Cd2Mg2S5Zn (space group Cm), (010) surface plane, film thickness 4.0 Å; PBEsol; electron affinity χ: 3.54 eV
Cd2HgO3 (space group Imm2), (010) surface plane, film thickness 21.7 Å; LDA; electron affinity χ: 5.93 eV
Cl2Rb (space group I4/mmm), (100) surface plane, film thickness 6.7 Å; PBEsol; electron affinity χ: 3.85 eV
Ga2SeTe2 (space group Cc), (010) surface plane, film thickness 14.0 Å; r2SCAN; electron affinity χ: 4.25 eV
Cu2O3 (copper sesquioxide) (space group Fdd2), (010) surface plane, film thickness 5.9 Å; HISS; electron affinity χ: 6.51 eV
Cr2TeO6 (space group P42/mnm), (001) surface, 18.3 Å film; HSE06; electron affinity χ: 5.67 eV
Hf3S3Se2Te (space group R3), sheet, 2 layers; LDA+SOC; electron affinity χ: 5.20 eV
Mo3S10W2 (space group Cm), two-dimensional crystal, number of layers: 1; r²SCAN+D3(BJ); electron affinity χ: 4.24 eV
CuGeSiP3 (space group Cm), (010) surface, 7.5 Å film; LDA; electron affinity χ: 5.25 eV
Hf2PtSe4Te2 (space group Cm), two-dimensional crystal, 2 monolayers; HISS (remark: doubtful); electron affinity χ: 4.45 eV
Pt2SSe3 (space group Pm), sheet, 2 layers; vdW-DF2 (remark: doubtful); electron affinity χ: 5.21 eV
K2PtCl6-type rubidium hexachlorohafnate, (111) surface plane, film thickness 17.5 Å; r2SCAN; electron affinity χ: 2.59 eV
ilmenite-type ZnSnO3 (space group R-3), (10-11) surface, 4.4 Å film; r²SCAN+D3(BJ)-ATM; electron affinity χ: 4.95 eV
BaMg2S3 (space group Immm), (010) surface plane, film thickness 12.9 Å; GAM; electron affinity χ: 2.66 eV
Y2HfO5 (space group Cmcm), (001) surface, 16.1 Å film; r2SCAN; electron affinity χ: 0.92 eV
CdSn5Se6 (space group C2/m), (010) surface, 18.8 Å film; r2SCAN; electron affinity χ: 4.26 eV